Simulation summary

We ran PBEsol on r2SCAN+rVV10 geometries on an unsupported 6-cation-layer HfO$_2$ (001) slab cleaved from the monoclinic P21/c phase (with 1 × (O replaced by NH) on each face per 26 Å² cell) (remark: not checked against measurements; sensitive to the arrangement of H) and found that its magnitude of the difference between its faces' vacuum levels is 0.00 eV.